compound & space group & case & theory & result \\
\hline
B1 yttrium mononitride & - & neutral N vacancy & r2SCAN with the RPA's correction & energy of a vacancy of N with the RPA's correction 2.81 eV \\
MnFe6Hg & P4/nmm & - & r²SCAN & volume 13.4 Å³/atom \\